Calculated properties

With r²SCAN, we obtain for the (001) surface of Cu5GeO4 (P21/c) a surface formation energy of 0.66 J/m2.